{"formula": "Ga2AlSb3", "sg": "Cm, monoclinic", "case": "Vac_{Sb}^{0} defect (next to 1 Al and 3 Ga), supercell size: 36 atoms", "xc": "HSE06", "computed energy separation between the highest filled and lowest empty states [eV]": 0.000}